Computed values

## Al (aluminium) (#225), pulled along [111] under a steady isostatic pressure of 8 GPa, otherwise free to deform, stress and strain zeroed after pressurization
r2SCAN meta-GGA results
remark: past the first instability in r2SCAN
d_min(Al–Al) at peak stress (neighbor pairs of the unstrained lattice): 2.65 Å
longest Al–Al bond length at peak stress (bonds as defined in the unstrained crystal): 3.25 Å